DFT results

r2SCAN meta-GGA gives Li4GeO4 in Cmcm a Ge-site Vzz of 3.12 ×10²¹ V/m², a Ge quadrupolar asymmetry parameter ηQ of 0.78, a magnitude of the Ge quadrupole coupling constant of 14.8 MHz and a highest NQR transition frequency for Ge of 2.34 MHz.